Compound & Symmetry & Theory & E$_f$ [eV atom⁻¹] \\
\hline
GdOs2GeSi & I4mm & r²SCAN & -0.6 \\
barium manganese sulfide Ba$_3$MnS$_5$ & I4/mcm, No. 140 & r2SCAN+rVV10 & -1.9 \\